polar orthorhombic HfO2 in Pca21, strontium replacing hafnium next to yttrium replacing hafnium (Sr_Hf–Y_Hf) by HSE06 (remark: the host may rearrange around Sr_Hf(+1)) → association energy ((Sr_Hf–Y_Hf)^{×} from Sr_Hf^{•} + Y_Hf′, energy cost of separating the pair) 0.37 eV